Simulation summary

With HSE, we obtain for MgAgCuIn in F-43m (remark: doubtful: it includes the strain energy of another functional's geometry) a formation energy from the elements of -0.14 eV/atom.